Computed values

Crystal & Symmetry & System & Functional & Remark & ⁶⁹Ga quadrupole coupling constant [MHz] & Voronoi spin population of the atom [electrons] \\
\hline
wurtzite GaN & P6$_{3}$mc & magnesium–zinc complex (Mg$_{\mathrm{Ga}}$–Zn$_{\mathrm{Ga}}$), charge 0, spin 1, about Cs symmetry, nucleus: Ga with 4 N at 1.91 to 1.96 Å, 3.88 Å from the atom with the most spin, mean of 2 alike & r²SCAN on HSE06 geometries & probably depends on the cell's size & -10.6 & 0.000 \\
monoclinic Ga$_{2}$O$_{3}$ & - & oxygen-site selenium (Se$_{\mathrm{O}}$), charge +3, spin 1/2, on the O site with 3 Ga at a mean 1.91 Å, about C1 symmetry, nucleus: Ga with 5 O at 1.89 to 2.03 Å and 1 Se at 2.63 Å, 2.63 Å from the atom with the most spin & DD-PBE0 on HSE06 geometries & this charge is never the stable one & -11.1 & 0.025 \\